Simulation summary

When an ordered monolayer of the phosphonic acid C7H9O3P (R-PO(OH)2 → RPO3H* + ½ H2, R = benzyl) on bare Ir(111) (5.24 molecules per nm², 2 per cell) is calculated with BEEF-vdW on rev-vdW-DF2 geometries (remark: not checked against measurements), the bare-substrate work function is 5.71 eV.
We ran r2SCAN on HSE06 geometries on Re_Ti in tetragonal strontium titanium trioxide (charge +2, spin 1/2, about C1 symmetry, nucleus: Ti with 6 O at 1.89 to 2.01 Å, 3.95 Å from the atom with the most spin) (remark: not checked against measurements; some of the distortion may be the host's own) and found that its nuclear quadrupole coupling constant CQ of ⁴⁷Ti is 9.19 MHz.
When interstitial Ta (Ta_i) diffusion in tetragonal germanium(IV) oxide (path: the lowest for long-range travel along one line, charge +3) is calculated with HSE (remark: not checked against measurements), the diffusion energy barrier is 3.02 eV.
We ran HSE on a nearest-neighbor Si_Ga–H_i pair in zinc-blende gallium monoarsenide (lowest formation energy configuration for each q) and found that its change in defect formation energy at -1.5% volumetric strain under hydrostatic deformation, charge state 0 is -11 meV, its change in defect formation energy at +1.5% volumetric strain under hydrostatic deformation, charge state 0 is 9 meV, its formation energy relative to the unstrained crystal at -2% biaxial strain in the (001) plane, most stable orientation, defect charge 0 is -18 meV, its formation energy relative to the unstrained crystal at +2% biaxial strain in the (001) plane, most stable orientation, defect charge 0 is 13 meV, its strain-induced shift in formation energy for the lowest-energy defect orientation, uniaxial stress along [110], -1% strain, q = 0 is -8 meV and its strain-induced shift in formation energy for the lowest-energy defect orientation, uniaxial stress along [110], +1% strain, q = 0 is 0 meV.
We ran PW6B95-D3(BJ)//ωB97X-D3(BJ) on the gas-phase insertion reaction of GeH2 with NbF5 giving Nb(GeH2F)F4 (remark: the same calculation in ωB97M-V missed its lab check on activation energies) and found that its enthalpy change at 298 K from the separated reactants to the singlet activated complex of step 2 of 2 is -72.1 kJ mol⁻¹.
When an In atom (bonded to 5 O; to 6 O without the defect; 2.42 Å from the defect) at an O vacancy (charge +2; the missing O was bonded to 3 In and 1 Zn; nearest metals In at 2.2 Å, In at 2.4 Å, In at 2.4 Å, Zn at 2.9 Å and Ga at 3.5 Å) in amorphous oxide with a metal composition of In:Ga:Zn = 2:1:1 is calculated with LAK on r2SCAN geometries (remark: such values missed their lab check, which had only other elements; a learned potential made the glass; includes a lasting rearrangement of the glass), the indium-115 quadrupolar coupling C_Q is 273 MHz.
When gaseous Mo(EtCp)(CO)2(NO) (name: dicarbonyl(ethylcyclopentadienyl)(nitrosyl)molybdenum) is calculated with G0W0@ωB97X-D3(BJ)//ωB97X-D3(BJ) (remark: not checked against measurements), the BE of occupied level 7 (levels counted from the highest, degeneracies grouped) is 14.1 eV, the BE of occupied level 8 (levels counted from the highest, degeneracies grouped) is 14.6 eV, the BE of occupied level 9 (levels counted from the highest, degeneracies grouped) is 14.9 eV, the BE of occupied level 10 (levels counted from the highest, degeneracies grouped) is 15.1 eV, the BE of occupied level 11 (levels counted from the highest, degeneracies grouped) is 15.4 eV and the BE of occupied level 12 (levels counted from the highest, degeneracies grouped) is 15.9 eV.
We ran RPBE on r2SCAN geometries on vacancy-assisted Pt migration in iridium monosilicide (IrSi) [Pnma] (Si sublattice, paired with V_Si, lattice parameters b < a < c) (remark: not checked against measurements) and found that its Eb(solute–vacancy), with Eb > 0 for attraction is 0.49 eV.
When an AsGaIn≡As• centre near the interface of Al2O3 on As-terminated In0.5Ga0.5As(001) (1.3 Å into the In0.5Ga0.5As from interface 1, the upper As-terminated (001) face of In0.5Ga0.5As against Al2O3, total charge 0, reaction: As-H + NH3 → As-NH2 + H2) is calculated with HISS (remark: one path at one site in one model; may include a change elsewhere in the stack; not checked against measurements), the E(initial) w.r.t. isolated passivated site (q = 0) + gas-phase NH3 is -0.60 eV, the saddle-point energy measured from the neutral passivated site and a gas-phase NH3 molecule at infinite separation is 1.84 eV and the final-state energy relative to the isolated neutral passivated site and gas-phase NH3 is 0.69 eV.
When a Hf atom (in C4H13HfN2O; bonded to 2 N and O, and to 3 O of the surface) of the adsorbed product of the step O-Hf(NMe2)3* + H2O → O-Hf(NMe2)2(OH)* + HNMe2 (earlier: Hf(NMe2)4 binds at O-H and loses NMe2 as HNMe2) on hydroxylated monoclinic ZrO2 (001) facet with 7.5 μ-OH groups per nm² (coverage = 0.93/nm2) is calculated with r2SCAN ΔSCF on r2SCAN+rVV10 geometries (remark: its lab check passed, but had no case like this; its calibration, in a metal, may not carry over; the product may have lower forms; less sure for a transition metal in a compound), the EB(Hf 4f7/2) (adsorbate-free surface E_vac = 0, calibrated to one experimental line) is 20.66 eV.
We ran r²SCAN on P-4m2 GaAlAs2 doped with 1.4×10²¹ cm⁻³ Mg (12.5% of the Ga sites) (ordered alloy, periodically repeated neutral dopants, lattice constants fixed at the undoped r2SCAN values, no SOC) (remark: not checked against measurements) and found that its zone-folding-corrected Fermi velocity ratio vF(doped)/vF(undoped band) is 0.91, its spectral weight retained by the unfolded band at EF is 83 %, its Mg character of the band at the Fermi surface is 1.3 % and its site-projected band weight at the Fermi surface (replaced atom, before doping) is 1.9 %.
When CO adsorbed on a bare TaC(100) slab (molecular adsorption, coverage 0.78 nm⁻²) is calculated with rev-vdW-DF2 (remark: the same calculation in r2SCAN+rVV10 missed its lab check), the E_slab+ads − E_slab − E_ads,free is -1.19 eV.
When P-for-Mo substitution at the commensurate interface of tetragonal MoSi2(110) with two-layer graphene (substitution at the most open Mo site, coverage one solute per 0.71 nm², 4:13 surface-cell coincidence, twist 13.9°, graphene strained 2.1%/1.8%) is calculated with r2SCAN+rVV10 (remark: not checked against measurements; an idealized interface, with no sites tried inside the graphene), the impurity segregation energy with respect to a substitutional lattice site in bulk MoSi2 (negative if bound) is -4.29 eV.
We ran HSE06 on r2SCAN geometries on an extra Fe atom in amorphous fluorosilicate glass (SiOF) with 7% F (average of the lowest-energy sites of the cells) (remark: not checked against measurements; the glass is a bond-switching model) and found that its (2+/+) level relative to the valence band maximum is 3.55 eV, its (+/0) level relative to the valence band maximum is 4.66 eV and its (0/−) level relative to the valence band maximum is 6.44 eV.
We ran r2SCAN+rVV10 on the etch step (*C)3SiH + Cl(g) → (*C)3Si• + HCl(g) (Cl• taking H) on 4H-SiC(0001), with one H on each top Si atom (0.98 nm² cell) (remark: on the hexagonally stacked one of this polytype's two terraces) and found that its E_HOMO − E_vac of the slab before reaction is -6.13 eV, its energy of the lowest unoccupied state of the initial slab, referenced to vacuum is -3.29 eV, its top of the slab's occupied states relative to vacuum at the end of the step, with any evolved gas removed is -5.37 eV and its E_LUMO − E_vac of the slab (after the step, any gaseous product desorbed) is -3.63 eV.
When the etch step HBr(g) → Br (on 1 Al) + H (on 1 O), with the surface's O-Al and O-Al formed (HBr splitting its H-Br bond, starting over Al and O) on bare α-Al2O3(0001) (1.37 nm² cell) is calculated with r2SCAN+rVV10 (remark: not checked against measurements), the reaction energy from the separated reactants to the product is -2.14 eV and the E(lowest product found) − E(separated reactants) for the same dissociation (product bonding may differ from the equation) is -2.25 eV.
When a Ga atom (bonded to 6 O at 1.89 to 2.25 Å) in In-Ga-O in the amorphous phase (In:Ga at. ratio 1:2) (quenched sample no. 3, free of defects) is calculated with r2SCAN with semicore states (remark: such values missed their lab check; a learned potential made the glass), the ⁷¹Ga quadrupole coupling constant (C_Q) is 19.0 MHz.
When an In atom (in CH2In; bonded to C, and to 2 O of the surface) of the adsorbed product of the step O-InMe2* → O-In(CH2)* + CH4 (earlier: InMe3 binds at O-H and loses Me as CH4) on hydroxylated α-cristobalite SiO2(101) (single silanols, 4.9 OH/nm²) (coverage = 0.61/nm2) is calculated with r2SCAN on r2SCAN+rVV10 geometries (remark: the product may have lower forms), the Bader charge on In in the ground state is 1.23 e, the final-state Bader charge of In, including the core-hole charge is 1.67 e and the gain in QTAIM electron population of the adsorbate due to the core hole (exaggerates the charge transfer) is 0.25.
We ran PBEsol ΔSCF on r2SCAN+rVV10 geometries on an Al atom (in C2H6Al; bonded to 2 C, and to 2 N of the surface) of the adsorbed product of the step N-H* + AlMe3 → N-AlMe2* + CH4 on (111)-oriented TiN with one NH on every N site of the next growth layer (coverage = 1.08/nm2) (remark: its lab check passed, but had no case like this; an idealized termination; its calibration, in a metal, may not carry over; the product may have lower forms) and found that its Al 2p3/2 binding energy (referenced to the Fermi level, calibrated to one measured line) is 72.94 eV.
We ran r²SCAN on N bound to the O vacancy in iridium(IV) oxide (IrO2) [P42/mnm] (N coordination: 3 Ir + 1 O) and found that its QTAIM atomic charge q(N) is -0.73 e and its volume of the N atom's Bader basin is 9.7 Å^3.
When a Zn atom (in CH3Zn; bonded to C, and to Ge of the surface) of reacted ZnMe2 (split into CH3Zn (on Ge) and CH3 (on Si)) on hydrogen-passivated Si0.5Ge0.5(100)-2×1 surface (one H on each dimer atom) (coverage = 0.82/nm2) is calculated with r2SCAN+rVV10 (remark: one random arrangement of the alloy; other products may be lower), the internuclear distance of the zinc-carbon bond is 1.92 angstrom, the interatomic distance of the Zn-Ge bond (adsorbate to substrate) is 2.36 angstrom and the perpendicular height above the outermost heavy atom of the adsorbate-free substrate is 2.4 angstrom.
When a C atom (bonded to 3 H and N; C-N 1.44 Å; one of 7 alike) of intact adsorbed Sn(NMe2)4 on bare, distorted (100) surface of cubic TaN (coverage = 0.65/nm2) is calculated with PBEsol ΔSCF on r2SCAN+rVV10 geometries (remark: not checked against measurements; the thin slab distorts; the surface is metastable, as it has a lower form; the slab is probably too thin, so it may be 0.4 eV off; at best metastable, as a reacted form is lower), the vacuum-referenced C 1s binding-energy shift (using the adsorbate-free surface work function) relative to C bonded to 3 H and N in gaseous Sn(NMe2)4 is -1.29 eV.
We ran PBEsol ΔSCF on r2SCAN+rVV10 geometries on an F atom (in F5W; bonded to W, and to Zn of the surface) of the adsorbed product of the step WF6 → WF5* + F* on bare wurtzite ZnO(10-10) (coverage 0.75 per nm²) (remark: its lab check passed, but had no case like this; the product may have lower forms; less sure, as electrons probably drifted into a level that the hole pulls down) and found that its EB(F 1s) (adsorbate-free surface E_vac = 0, calibrated to one experimental line) is 691.04 eV.
We ran r²SCAN on an In atom (bonded to 5 O; 2.99 Å from the defect) at interstitial H (charge -1; as a hydroxyl; nearest metals Zn at 2.4 Å, Zn at 2.9 Å, In at 2.9 Å, Zn at 2.9 Å and In at 3.0 Å) in In-Zn-O in the amorphous phase (In:Zn at. ratio 1:3) (remark: not checked against measurements; a learned potential made the glass; it may ionize in a larger cell; metals trap two of the electrons, and in HSE06 such forms are almost never as stable as charge +1; includes a lasting rearrangement of the glass; without the cell's charged background, about 0.2 eV higher per unit of positive charge; with the core hole its sign may differ) and found that its In 1s binding energy shift without final-state effects, relative to the In average in the defect-free film is 0.04 eV and its In 1s BE shift (initial state only, same atom, defective minus pristine) is 0.04 eV.
When InAs (F-43m) at a substitutional Tl doping level of 2.8×10²⁰ cm⁻³ (In-site dopant fraction x = 1.56%) (ordered neutral dopants, r2SCAN+rVV10 lattice parameters of the pristine host, spin-orbit coupling neglected) is calculated with LAK on r2SCAN geometries (remark: not checked against measurements), the computed band gap of the pristine host is 0.589 eV and the computed bandgap from the top of the filled bands to the bottom of the empty bands in the doped cell, on the sampled k-mesh is 0.554 eV.
When a nearest-neighbor Ti_Hf–H_i pair in m-hafnium(IV) oxide (spin state with total moment 0 μB for defect charge -1 and 1 μB for defect charge -2, metastable form of the defect at charge -2) is calculated with HISS (remark: one charge is never the lowest (negative U); the pair isn't bound at some charges; one vibration describes it poorly; such barriers missed their lab check, and real ones can be far lower), the classical barrier to electron trapping by the defect in charge state -1, from configuration-coordinate curves is 0.13 eV and the Eb (Marcus), electron capture, q = -1 is 0.02 eV.
We ran r2SCAN+rVV10//rev-vdW-DF2 on the reaction TiCpCl3* + H* → TiCpCl2* + HCl* on Si/Ti-terminated Ti5Si3(0001) (remark: the same calculation in rev-vdW-DF2 missed its lab check; run without spin, with rev-vdW-DF2's change with spin added; the program warned about an electronic state; the path's real top is probably higher; only an estimate, as no saddle converged) and found that its activation barrier with respect to the separately adsorbed reactants is 1.79 eV.
When Al(N(CH3)2)3Cl/Ni2Al3(10-11) (Al-terminated) is calculated with rev-vdW-DF2, the net Bader charge of the adsorbate is -1.17 e, the ΔWF on adsorption, 1.93 nm² per adsorbate is -0.37 eV and the highest-frequency harmonic mode of the adsorbate is 3040 cm⁻¹.
When a Ga vacancy near the interface of pseudomorphic Al0.25Ga0.75N on GaN(0001) (1.0 Å into the Al0.25Ga0.75N from interface 2, the N face, (000-1), of GaN against Al0.25Ga0.75N, at a site bonded to 4 N) is calculated with r²SCAN (remark: one site in one model; the defect moves or rebonds away from this site; not converged with the cell's size; the same calculation in HSE06 missed its lab check), the +3/0 CTL relative to the GaN VBM is 0.02 eV.
When a nearest-neighbor N_O–Zn_In pair in c-diindium trioxide (charge -1, spin 1/2, on the In site with 6 O at a mean 2.19 Å, about C1 symmetry, nucleus: O with 4 In at 2.17 to 2.20 Å, 2.8 Å from the atom with the most spin) is calculated with r2SCAN on HSE06 geometries (remark: in a test radical the isotropic part was over 25% off the all-electron value), the ¹⁷O hyperfine coupling (Axx + Ayy + Azz)/3 is -12.3 MHz and the axial component of the ¹⁷O hyperfine tensor, (A∥ − A_iso)/2 is -5.83 MHz.
We ran r2SCAN-D4//ωB97X-D3(BJ) on the reaction of ReCl5 with CH3OH to form Re(CH3O)Cl4 and HCl in the gas phase (remark: the same calculation in ωB97M-V missed its lab check on activation energies; strong spin-orbit coupling is left out) and found that its enthalpy barrier at 298 K with respect to the free reactants on the triplet potential energy surface is -20.9 kJ mol⁻¹.
We ran HSE06 ΔSCF on an O atom (bonded to 4 Al at 1.77 to 2.14 Å; 2.0 Å from the defect's centre; 2.6 Å into the amorphous Al2O3 from the interface at the C face (000-1) of 4H-SiC) at an O vacancy (charge 0; 2.1 Å into the amorphous Al2O3 from the interface at the C face (000-1) of 4H-SiC) in a stack of 4H-SiC(0001) with an overlayer of Al2O3 (remark: atoms' shifts narrowly missed their lab check; one small model of the interface) and found that its ΔBE(O 1s) vs. the interior mean of defect-free amorphous Al2O3 is 0.01 eV.